compound & system & theory & remark & shortest B(adsorbate)-N(surface) bond length [Å] & length of the shortest N-H···F H-bond, measured from the surface H atom to the acceptor [Å] & largest adsorption-induced change in B-F bond length [Å] \\
\hline
BF$_{3}$ on GaN(0001) terminated by a 3:1 mix of NH$_{2}$ and NH$_{3}$ on the top Ga atoms & molecularly adsorbed at 0.95 per nm² & r2SCAN+rVV10 & the slab has an unscreened polarization field & 1.60 & 1.84 & 0.086 \\